Computed values

Crystal	Symmetry	Method	Density [g/cm³]	Energy above the convex hull of competing phases [meV/atom]	Cohesion energy [eV atom⁻¹]
Hg$_{2}$GeSiAs$_{4}$	I$\bar{4}$, No. 82	r2SCAN+rVV10	6.81	43	2.84